tetragonal Ru2VSi (space group P4/mmm)
functional: r²SCAN
formation energy: -0.6 eV/atom

monoclinic Nb2O3F3 (space group P2)
functional: HSE
formation energy: -2.9 eV/atom

rhombohedral NpNbO6 (space group R-3)
functional: r²SCAN
formation energy: -2.6 eV/atom

Sc3TiN4 (space group Pm-3m)
functional: r²SCAN
formation energy: -2.1 eV/atom

monoclinic PbTi3O7 (space group C2/c)
functional: r²SCAN
formation energy: -2.9 eV/atom

Zn8(NH2)8ClF7 (space group P1)
functional: r²SCAN
formation energy: -1.0 eV/atom

orthorhombic SrAuIn4 (space group Cmcm)
functional: r²SCAN
formation energy: -0.5 eV/atom

trigonal Li4Be2P2Se (space group P-3m1)
functional: HSE06+D3
formation energy: -0.9 eV/atom

rhombohedral ThZr6Ni7In3PbBi3 (space group R3)
functional: r²SCAN
formation energy: -0.5 eV/atom

tetragonal magnesium silicon arsenide (space group P-42c)
functional: r²SCAN
formation energy: -0.4 eV/atom

trigonal Ra3Ba4AcCoHf7O24 (space group P3)
functional: r²SCAN
formation energy: -3.4 eV/atom

tetragonal TiNbAl2 (space group P4/mmm)
functional: GGA-PBEsol
formation energy: -0.4 eV/atom